Simulation summary

PBEsol ΔSCF on r2SCAN+rVV10 geometries run on clean TiN(100), Ti atom (in Cl2Ti; bonded to 2 Cl, and to N of the surface) of the adsorbed product of the step TiCl3* → TiCl2* + Cl* (earlier: TiCl4 dissociates at its bond to Cl), 0.86 nm⁻² coverage (remark: its lab check passed, but had no case like this; its calibration, in a metal, may not carry over; the product may have lower forms; less sure for a transition metal in a compound) finished: Ti 2p3/2 binding energy (referenced to the Fermi level, calibrated to one measured line) = 454.22 eV
r2SCAN ΔSCF run on sandwich of non-crystalline SiO2 between TiN(001) slabs (oxygen content raised by 1.7 atoms per nm²), Ti atom (bonded to 5 N at 1.98 to 2.25 Å and 1 Si at 2.98 Å; 2.2 Å from the defect's centre; in the electrode's outer plane) at an O vacancy (2.0 Å into the amorphous SiO2 from the electrode's outer plane) in a stack (remark: atoms' shifts narrowly missed their lab check; one small model of the interface) finished: Ti 2p3/2 BE (vs. EF, calibrated to one measured line) = 455.02 eV, Ti 2p BE shift vs. the mean BE inside the defect-free electrode = -0.08 eV
r2SCAN ΔSCF run on monoclinic HfO2(010) between TiN(001) electrodes with 7.5 more O per nm², Ti atom (bonded to 3 O at 1.92 to 2.19 Å and 3 N at 2.12 to 2.25 Å; bonded to the added O; 0.4 Å outside the electrode's outer plane) at O on N's site (0.3 Å into the electrode from the electrode's outer plane) in a stack (remark: atoms' shifts narrowly missed their lab check; one small model of the interface) finished: Ti 2p3/2 BE (vs. EF, calibrated to one measured line) = 456.33 eV, Ti 2p BE shift vs. the mean BE inside the defect-free electrode = 1.18 eV
r2SCAN ΔSCF run on amorphous HfO2 and amorphous SiO2 between TiN(001) electrodes with 1.7 more O per nm², Ti atom (bonded to 1 H at 1.76 Å and 6 N at 2.12 to 2.20 Å; bonded to the added H; 4.2 Å into the electrode from the electrode's outer plane against the amorphous HfO2) at interstitial H (3.2 Å into the electrode from the electrode's outer plane against the amorphous HfO2) in a stack (remark: atoms' shifts narrowly missed their lab check; one small model of the interface; the stack has a lower, rebuilt form) finished: Ti 2p3/2 BE (vs. EF, calibrated to one measured line) = 455.00 eV, Ti 2p BE shift vs. the mean BE inside the defect-free electrode = -0.13 eV
PBEsol ΔSCF on r2SCAN+rVV10 geometries run on pristine (001) facet of C54-type TiSi2, surface Ti atom (bonded to 8 Si, and to I and Ti of the adsorbate; level with the adsorbate-free surface's top heavy atom; one of 2 alike) beside intact adsorbed TiI4, 0.64 nm⁻² coverage (remark: its lab check passed, but had no case like this; the thin slab distorts; the surface is metastable, as it has a lower form; partly dissociated, with a bond stretched by over 18%; its calibration, in a metal, may not carry over) finished: Ti 2p3/2 binding energy (referenced to the Fermi level, calibrated to one measured line) = 453.87 eV
PBEsol ΔSCF on r2SCAN geometries run on monoclinic HfO2(001) film with Ti3AlC(001) top and bottom electrodes, Ti atom (bonded to 1 C at 2.23 Å, 1 N at 2.23 Å, 3 Al at 2.68 to 2.94 Å and 1 Hf at 3.20 Å; bonded to the added N; in the electrode's outer plane) at N on O's site (1.7 Å into the monoclinic HfO2(001) from the electrode's outer plane) in a stack (remark: atoms' shifts narrowly missed their lab check; one small model of the interface; atoms move off their sites; the stack's own moments are left out) finished: Ti 2p3/2 BE (vs. EF, calibrated to one measured line) = 454.88 eV, Ti 2p BE shift vs. the mean BE inside the defect-free electrode = 0.29 eV, initial-state (IS) core-level shift ΔEIS of Ti 2p, with the mean binding energy inside the electrode of the defect-free system taken as zero = 0.42 eV, final-state contribution to the Ti 2p core-level shift relative to the mean line inside the electrode without the defect = -0.13 eV
RPBE ΔSCF on r2SCAN+rVV10 geometries run on bare Ti(0001), surface Ti atom (bonded to H and 9 Ti; level with the adsorbate-free surface's top heavy atom; one of 2 alike) beside reacted MeOH (split into CH3O (on Ti) and H (on Ti)), coverage 0.84 per nm² (remark: its lab check passed, but had no case like this; other products may be lower) finished: Ti 2p3/2 binding energy (referenced to the Fermi level, calibrated to one measured line) = 453.69 eV, Ti 2p3/2 chemical shift referenced to the substrate's own Ti 2p3/2 line = -0.05 eV
r2SCAN ΔSCF run on monoclinic ZrO2(010) between TiN(001) electrodes with 5.5 more O per nm², Ti atom (bonded to 5 N at 1.96 to 2.19 Å and 1 Cl at 2.49 Å; bonded to the added Cl; 2.4 Å into the electrode from the electrode's outer plane) at Cl on N's site (in the electrode's outer plane) in a stack (remark: atoms' shifts narrowly missed their lab check; one small model of the interface) finished: Ti 2p3/2 BE (vs. EF, calibrated to one measured line) = 455.09 eV, Ti 2p BE shift vs. the mean BE inside the defect-free electrode = 0.04 eV
PBEsol ΔSCF on r2SCAN+rVV10 geometries run on clean AlN(10-10), Ti atom (in C6H18N3Ti; bonded to 3 N, and to 2 N of the surface) of the adsorbed product of the step Ti(NMe2)4 → Ti(NMe2)3* + NMe2*, 1.08 nm⁻² coverage (remark: its lab check passed, but had no case like this; its calibration, in a metal, may not carry over; the product may have lower forms; less sure, as electrons probably drifted into a level that the hole pulls down; less sure for a transition metal in a compound) finished: EB(Ti 2p3/2) (adsorbate-free surface E_vac = 0, calibrated to one experimental line) = 461.10 eV
PBEsol ΔSCF on r2SCAN+rVV10 geometries run on TiO2(101) (anatase, clean surface), surface Ti atom (bonded to 5 O, and to O of the adsorbate; 0.7 Å below the adsorbate-free surface's top heavy atom) beside intact adsorbed hexafluoroacetylacetone (enol), 0.86 nm⁻² coverage (remark: its lab check passed, but had no case like this; its calibration, in a metal, may not carry over; at best metastable, as a reacted form is lower; less sure, as electrons probably drifted into a level that the hole pulls down; less sure for a transition metal in a compound) finished: EB(Ti 2p3/2) (adsorbate-free surface E_vac = 0, calibrated to one experimental line) = 462.94 eV
r2SCAN ΔSCF on r2SCAN+rVV10 geometries run on OH-terminated amorphous SiO2 (4.1 OH nm⁻²), Ti atom (in I2Ti; bonded to 2 I, and to 2 O of the surface) of the adsorbed product of the step O-H* + O-TiI3* → (O)2TiI2* + HI (earlier: TiI4 binds at O-H and loses I as HI), 0.69 nm⁻² coverage (remark: its lab check passed, but had no case like this; one small patch, and a learned potential made the glass; the surface is metastable, as it has a lower form; its calibration, in a metal, may not carry over; the product may have lower forms; less sure for a transition metal in a compound) finished: EB(Ti 2p3/2) (adsorbate-free surface E_vac = 0, calibrated to one experimental line) = 463.37 eV
LAK ΔSCF on r2SCAN geometries run on metal-insulator-metal stack (amorphous Al2O3, TiN(001) electrodes), Ti atom (bonded to 1 O at 1.97 Å and 5 N at 2.05 to 2.21 Å; bonded to the added O; in the electrode's outer plane) at interstitial O (1.9 Å into the amorphous Al2O3 from the electrode's outer plane) in a stack (remark: atoms' shifts narrowly missed their lab check; one small model of the interface; the stack has a lower, rebuilt form; includes a wider rearrangement of the stack) finished: Ti 2p3/2 BE (vs. EF, calibrated to one measured line) = 455.28 eV, Ti 2p BE shift vs. the mean BE inside the defect-free electrode = 0.23 eV
PBEsol ΔSCF on r2SCAN+rVV10 geometries run on fluorinated monoclinic HfO2(-111), with 18.3 F per nm², Ti atom (bonded to 4 Cl, and to 2 F of the surface) of intact adsorbed TiCl4, coverage 0.76 per nm² (remark: its lab check passed, but had no case like this; the surface is metastable, as it has a lower form; partly dissociated, with a bond stretched by over 18%; its calibration, in a metal, may not carry over; a bond of the surface opens; less sure for a transition metal in a compound) finished: EB(Ti 2p3/2) (adsorbate-free surface E_vac = 0, calibrated to one experimental line) = 464.34 eV
RPBE ΔSCF on r2SCAN+rVV10 geometries run on 0.25 ML O(hcp)/Ru(0001)-(2×2), Ti atom (bonded to 4 F, and to O of the surface) of intact adsorbed TiF4, 0.99 nm⁻² coverage (remark: its lab check passed, but had no case like this; its calibration, in a metal, may not carry over; a bond of the surface opens; less sure for a transition metal in a compound) finished: Ti 2p3/2 binding energy (referenced to the Fermi level, calibrated to one measured line) = 456.44 eV